Simulation summary

| Crystal | Case | Method | Remark | Result |
|---|---|---|---|---|
| slab model of the orthorhombic Pca21 HfO2 (001) surface (free-standing, 7 cation layers) | polar axis c, bare, faces named by its polarization as cut | r²SCAN+rVV10 | not checked against measurements; the film left that phase as it relaxed, and what it became depends on the search | mean bond length of O bound to 2 cations (at the polarization's positive face) 2.03 Å; mean Bader charge of O bound to 2 cations (at the polarization's positive face) -1.28 e; mean bond length of O bound to 3 cations (at the polarization's positive face) 2.04 Å; mean Bader charge of O bound to 3 cations (at the polarization's positive face) -1.27 e; mean bond length of O bound to 4 cations (at the polarization's positive face) 2.23 Å; mean Bader charge of O bound to 4 cations (at the polarization's positive face) -1.36 e |
| slab model of the orthorhombic Pca21 Hf0.5Zr0.5O2 (011) surface (free-standing, 8 cation layers) | polar axis c, Hf and Zr in alternate planes, at -1.5% biaxial strain, with 1 × (OH⁻ added on the positive face and H⁺ added on the negative face) per 36 Å² cell | r²SCAN+rVV10 | not checked against measurements | mean bond length of O bound to 2 cations (at the polarization's negative face) 2.05 Å; mean Bader charge of O bound to 2 cations (at the polarization's negative face) -1.31 e; mean bond length of O bound to 3 cations (at the polarization's negative face) 2.11 Å; mean Bader charge of O bound to 3 cations (at the polarization's negative face) -1.31 e; mean bond length of OH bound to 2 cations (at the polarization's negative face) 2.20 Å; mean Bader charge of OH bound to 2 cations (at the polarization's negative face) -0.72 e |